DFT results

| Compound | Case | Theory | Remark | Infrared band strength per cell for out-of-plane polarisation [km/mol] |
|---|---|---|---|---|
| bare beta-Si₃N₄ (0001) | band of the symmetric C-H stretch of CH3 bonded to C (3 modes per cell) at the reacting site after the step Hf(NEtMe)4 → Hf(NEtMe)3* + NEtMe*, 1.5 nm² surface cell | r2SCAN+rVV10 | not checked against measurements; the product may have lower forms | 39 |